Calculated properties

Sc₄CTe₂S [P2/m] was studied in r2SCAN, where its minimum Sc–C interatomic distance equals 2.32 Å, its minimum Sc–S interatomic distance equals 2.60 Å and its minimum Sc–Te interatomic distance equals 2.86 Å.
Ba4PbCl10 [R-3m] was studied in r2SCAN+rVV10, where its minimum Pb–Cl interatomic distance equals 2.96 Å and its minimum Ba–Cl interatomic distance equals 3.14 Å.
Within r2SCAN, cubic YHO [F-43m] is found to have a minimum Y–H interatomic distance of 2.28 Å and a minimum Y–O interatomic distance of 2.28 Å.
Within r2SCAN, Sc4Ir2PdGa [R-3m] is found to have a minimum Sc–Pd interatomic distance of 2.80 Å, a minimum Sc–Ir interatomic distance of 2.81 Å and a minimum Sc–Ga interatomic distance of 2.84 Å.
TiMnFeSi [F4̄3m] was studied in r2SCAN, where its minimum Mn–Si interatomic distance equals 2.47 Å, its minimum Ti–Fe interatomic distance equals 2.47 Å and its minimum Ti–Mn interatomic distance equals 2.47 Å.
Within r2SCAN, NiGaIO6 [P-31c] is found to have a minimum I–O interatomic distance of 1.89 Å, a minimum Ga–O interatomic distance of 1.97 Å and a minimum Ni–O interatomic distance of 2.11 Å.
LaMn₂Al₂C [P4/mmm] was studied in r2SCAN, where its minimum Mn–C interatomic distance equals 2.06 Å, its minimum Mn–Al interatomic distance equals 2.59 Å and its minimum La–C interatomic distance equals 2.91 Å.
TiCr₂Si₆ [C222] was studied in r2SCAN, where its minimum Cr–Si interatomic distance equals 2.44 Å, its shortest Si–Si distance equals 2.45 Å and its minimum Ti–Si interatomic distance equals 2.52 Å.
Within r2SCAN, Pd₄Au₅ [I4/mmm] is found to have a minimum Pd–Au interatomic distance of 2.82 Å and a shortest Au–Au distance of 2.83 Å.
CeAg₂In Heusler compound was studied in r2SCAN, where its minimum Ag–In interatomic distance equals 3.09 Å and its minimum Ce–Ag interatomic distance equals 3.09 Å.
Sc₆Mg₂N [Fm3̄m] was studied in r2SCAN, where its minimum Sc–N interatomic distance equals 2.21 Å and its minimum Sc–Mg interatomic distance equals 3.23 Å.
Within r2SCAN, La2Ni3Si2 [P21/c] is found to have a minimum Ni–Si interatomic distance of 2.29 Å and a minimum La–Ni interatomic distance of 2.83 Å.
Within r2SCAN, KAl(SeO₄)₂ [P3̄] is found to have a minimum Se–O interatomic distance of 1.61 Å, a minimum Al–O interatomic distance of 1.89 Å and a minimum K–O interatomic distance of 2.94 Å.
Within r2SCAN+U, Y2NiPtO6 [P21/c] is found to have a minimum Pt–O interatomic distance of 2.02 Å, a minimum Ni–O interatomic distance of 2.04 Å and a minimum Y–O interatomic distance of 2.23 Å.
Within r2SCAN+rVV10, Sr₂SBr₂ [P3̄m1] is found to have a minimum Sr–Br interatomic distance of 3.02 Å and a minimum Sr–S interatomic distance of 3.05 Å.
Within r2SCAN, MgIn3Sn4 [P4/mmm] is found to have a minimum Mg–Sn interatomic distance of 3.15 Å and a minimum In–Sn interatomic distance of 3.31 Å.
Within r2SCAN, Ag5AuZn4 [C2/m] is found to have a shortest Zn–Zn distance of 2.58 Å, a minimum Ag–Zn interatomic distance of 2.60 Å and a minimum Au–Zn interatomic distance of 2.60 Å.
Within r2SCAN, Ca₂SeS [P4/mmm] is found to have a minimum Ca–S interatomic distance of 2.91 Å and a minimum Ca–Se interatomic distance of 2.91 Å.
Within r2SCAN, LaVB₄ [P6/mmm] is found to have a shortest B–B distance of 1.78 Å, a minimum V–B interatomic distance of 2.33 Å and a minimum La–B interatomic distance of 2.91 Å.
LaIrGa₅ [P4/mmm] was studied in r2SCAN, where its minimum Ir–Ga interatomic distance equals 2.57 Å, its shortest Ga–Ga distance equals 2.64 Å and its minimum La–Ga interatomic distance equals 3.11 Å.
Within r2SCAN+rVV10, C₁₀H₂₀Br₂GeS₄ [P2/c] is found to have a minimum C–H interatomic distance of 1.09 Å, a minimum C–S interatomic distance of 1.81 Å and a minimum Ge–Br interatomic distance of 2.48 Å.
Within r2SCAN, TiNb [Pmma] is found to have a shortest Nb–Nb distance of 2.76 Å and a minimum Ti–Nb interatomic distance of 2.76 Å.
NbPdAu₂ [P4/mmm] was studied in r2SCAN, where its minimum Pd–Au interatomic distance equals 2.84 Å and its minimum Nb–Au interatomic distance equals 2.88 Å.
Cu₄P₃Se₄ [P1̄] was studied in r2SCAN, where its minimum Cu–P interatomic distance equals 2.19 Å, its shortest P–P distance equals 2.19 Å, its minimum P–Se interatomic distance equals 2.24 Å and its minimum Cu–Se interatomic distance equals 2.37 Å.
Within r2SCAN+rVV10, CdSb₂O₄ [C2/m] is found to have a minimum Sb–O interatomic distance of 1.93 Å and a minimum Cd–O interatomic distance of 2.21 Å.
Within r2SCAN, ScPd₂Zn [I4/mmm] is found to have a minimum Pd–Zn interatomic distance of 2.76 Å and a minimum Sc–Pd interatomic distance of 2.76 Å.
Y₅GeP₄ [I4/m] was studied in r2SCAN, where its minimum Y–P interatomic distance equals 2.80 Å and its minimum Y–Ge interatomic distance equals 2.85 Å.
Within r2SCAN, Ca₅Si₂As₆ [Pbam] is found to have a minimum Si–As interatomic distance of 2.34 Å and a minimum Ca–As interatomic distance of 2.90 Å.
Within r2SCAN, BaIn₄Sn₃ [P4/mmm] is found to have a shortest Sn–Sn distance of 2.87 Å, a shortest In–In distance of 2.96 Å, a minimum In–Sn interatomic distance of 2.99 Å and a minimum Ba–In interatomic distance of 3.77 Å.
Within r2SCAN, Ta2Ni3B2 [Cmmm] is found to have a shortest B–B distance of 1.78 Å, a minimum Ni–B interatomic distance of 2.22 Å, a shortest Ni–Ni distance of 2.37 Å and a minimum Ta–B interatomic distance of 2.38 Å.
Ti₆C₃O₂ [C2/m] was studied in r2SCAN, where its minimum Ti–C interatomic distance equals 2.04 Å and its minimum Ti–O interatomic distance equals 2.16 Å.
MgHfPdAg [F-43m] was studied in r2SCAN, where its minimum Hf–Ag interatomic distance equals 2.85 Å, its minimum Hf–Pd interatomic distance equals 2.85 Å and its minimum Mg–Pd interatomic distance equals 2.85 Å.